crystal; system; theory; remark; Bader charge of the attacked Ta [e]; Bader charge of the leaving N [e]; Bader charge of the molecule's O [e]; Bader charge of the transferred H [e]
Ta3N5 in the amorphous state; reaction Ta-N + CH3OH → Ta-OCH3 + H-N of one molecule with one Ta-N bond, state: product, site: one 1.98 Å bond selected for low TS energy, attacked Ta neighbours: 5 N, leaving N neighbours: 3 Ta, angles to the bond at N: 95°, 159°; r2SCAN+rVV10; "a learned potential made the glass; the attacked bond doesn't fully break"; 2.65; -1.54; -1.21; 0.44